DFT results

- γ-germanium nitride, at 5 GPa: DFT-PBEsol computed band gap 2.18 eV
- Pd₂CuMg (P4/mmm, no. 123): DFT-PBEsol computed band gap 0.00 eV